crystal, system, method, remark, aluminum-27 A-tensor principal value closest to zero [MHz], ²⁷Al principal hyperfine constant Aii (middle in magnitude) [MHz], largest-magnitude principal value of the ²⁷Al hyperfine tensor [MHz]
alpha-alumina, "nickel-for-aluminum substitution, charge -1, spin 1, about C3 symmetry, nucleus: Al with 6 O at 1.82 to 1.98 Å, 3.52 Å from the atom with the most spin, mean of 3 alike", DFT-HSE06, the isotropic part lacks core polarization, 0.62, 0.92, 2.22
aluminum nitride, "phosphorus-for-aluminum substitution, charge -1, spin 1/2, about Cs symmetry, nucleus: Al with 4 N at 1.87 to 1.90 Å, 6.63 Å from the atom with the most spin, mean of 2 alike", DFT-HSE06, "this charge is never the stable one; rough, as it's sensitive to the k-mesh; the isotropic part lacks core polarization", 6.23, 6.52, 7.04